formula  space group  system  theory  remark  magnetic moment per atom [μB per atom]
NaCuF3 (sodium copper trifluoride)  Pnma  (100) face, 8.3-Å-thick slab  hybrid DFT (HSE06)  -  0.20
Sc2Ni2In  -  (100) surface slab, ~7 Å thick, indexed on the ordered crystal's axes, outermost Ni replaced by Fe  vdW-DF2  -  0.36
CoS2 (cobalt disulfide)  Pa-3  (001) face, 8.1-Å-thick slab  DFT-PBEsol  -  0.00
Pt4Ni3Sn  I4/mmm  (100) face, 9.7-Å-thick slab  AM05  -  0.23
Nb2Pt  -  (101) film, about 12 Å thick, with V for the outermost Nb  DFT (r2SCAN)  -  0.23
Fe2Al  P-3m1  (0001) face, 12.7-Å-thick slab  DFT-PBEsol  -  1.39
Mn3Fe2Co2  R3m  (11-20) face, 3.6-Å-thick slab  DFT-PBEsol  doubtful  1.52
KMnCl3 (potassium manganese chloride)  P4/mbm  -  SCAN+rVV10  not the ground state  1.00